DFT results

1. rhombohedral CoFe [R-3m], (01-15)-oriented surface: r2SCAN E_surf 2.48 J/m^2
2. TiV3 [Fm-3m]: r2SCAN bulk modulus B_0 99 GPa
3. rhombohedral CaHfO3 [R3c]: r2SCAN0 theoretical minimum direct band gap 7.57 eV, bandgap calculated with spin–orbit coupling (SOC) 7.51 eV, density ρ 6.87 g/cm^3, energy above the convex hull of competing phases 17 meV/atom
4. rhombohedral SbScTe3 [R3m], (01-18)-oriented surface: r2SCAN+rVV10 E_surf 0.46 J/m^2
5. MgGeAs2 [I-42d], (103) surface: r2SCAN+rVV10 E_surf 0.86 J/m^2
6. cubic Cr2Re [Fd-3m]: r2SCAN E_form 0.19 eV/atom
7. SrAl2SiO3N2 [P212121]: r2SCAN, of the electrons alone, at long wavelengths optical index n 1.811, linear birefringence 0.029
8. cubic Mg6O8Ti [Fm-3m]: r2SCAN+rVV10 bulk modulus B_0 151 GPa